First-principles data

Hg2Ni3SbO8 in P43212 was studied in r²SCAN+U, where its volume equals 12 Å³/atom.
Within r2SCAN, the (310) facet of titanium vanadium carbide Ti4VC5 in I4/m is found to have a work function of 4.2 eV.
pyrite-type PtP2 in Pa-3 (temperature: 600, doping: 21) was studied in scattering in proportion to the density of states in r²SCAN with spin-orbit coupling, where its Seebeck coefficient with 10²¹ electrons per cm³ at 600 K, with scattering in proportion to the density of states equals -4 μV/K and its Seebeck coefficient with 10²¹ holes per cm³ at 600 K, with scattering in proportion to the density of states equals 37 μV/K.
Ir2Si3Te3 in R-3 was studied in r²SCAN+rVV10, where its density equals 8.22 g/cm³, its energy above competing phases equals 6 meV/atom and its cohesive energy equals 5.08 eV/atom.
GePN3 in Cc (temperature: 300) was studied in r2SCAN, where its lattice thermal conductivity in its best direction at 300 K by the Boltzmann equation in r2SCAN equals 59.81 W/(m K), its mean lattice thermal conductivity with one isotope of each element at 300 K by the Boltzmann equation in r2SCAN equals 53.99 W/(m K), its share of the heat-carrying phonons' scattering that is by four-phonon collisions at 300 K by the Boltzmann equation in r2SCAN equals 4.4 %, its free path beyond which half of the heat is carried at 300 K by the Boltzmann equation in r2SCAN equals 364.7 nm, its lattice thermal conductivity along a at 300 K by the Boltzmann equation in r2SCAN equals 43.23 W/(m K) and its lattice thermal conductivity along b at 300 K by the Boltzmann equation in r2SCAN equals 51.87 W/(m K).
Cs2Tl2PdSn2Te9 in P4/mbm was studied in r²SCAN+rVV10, where its magnetic moment equals 0.0 μB/atom.
Within r2SCAN, Ag5Te4 in Pmm2 is found to have a root-mean-square Fermi velocity of 4.88 10⁵ m/s, a plasma frequency along a of 3.78 eV, a plasma frequency along b of 3.93 eV and a plasma frequency along c of 2.71 eV.
Zr3TiN4 in P-3m1 was studied in r2SCAN, where its bulk modulus equals 265 GPa.